DFT results

free-standing (-101) slab of monoclinic (P21/c) ZrO2 with 8 cation layers, top and bottom surfaces each with 1 × (3 O exchanged for 2 N) per 35 Å² cell; HSE06 on r²SCAN+rVV10 geometries (remark: not checked against measurements; the k-mesh can miss a band edge); electron affinity (from the bulk band edge, mean of both faces) 2.38 eV
diamond cubic Si, Zn_Si-Zn_Si associate, charge 0, spin 1, about D3d symmetry, nucleus: Si with 3 Si at 2.34 to 2.36 Å and 1 Zn at 2.38 Å, with the most spin, mean of 6 alike; PBEsol on HSE06 geometries (remark: the ground state is unsure; probably depends on the cell's size; the isotropic part lacks core polarization); isotropic ²⁹Si hyperfine coupling a -13.6 MHz; axial ²⁹Si hyperfine coupling b (A∥ = a + 2b) -5.70 MHz
gaseous Ga(allyl), name: (allyl)gallium; ωB97M-V//ωB97X-D3(BJ); change in the cation's energy on relaxing from the neutral's geometry -0.61 eV
Co(NO)(ads) → Co(ads) + NO(ads) on CoSi(100) with mixed Co/Si termination; r²SCAN+rVV10//rev-vdW-DF2 (remark: the same calculation in rev-vdW-DF2 missed its lab check; the energy of spin polarization is rev-vdW-DF2's; an earlier saddle may be higher; the slab's lower magnetic state isn't used); activation barrier from the adsorbed reactant 0.84 eV